Computed values

Task: estimate the rev-vdW-DF2 result for an ordered monolayer of the silanetriol C8H20O3Si (O-H* + R-Si(OH)3 → O-Si(OH)2R* + H2O, R = octyl) on Si(111), with one OH on each top Si atom (coverage 3.91 molecules nm⁻², 2 per surface cell) (remark: this kind of calculation missed its lab check; the silanes aren't cross-linked).
Answer: monolayer thickness (from the uncoated surface's top atom to the molecules', not counting H) 9.4 Å